Computed values

crystal  case  method  remark  Wad [J/m^2]
coincidence interface of Rh(111) with Ti-terminated TiN(111)  lattices matched 16:13 by surface cells, in-plane rotation 13.9°, TiN lattice strained to fit by -0.4% and -0.4%  RPBE  the same calculation in r2SCAN missed its lab check; an idealized interface; its electronic or magnetic state is unsure  4.72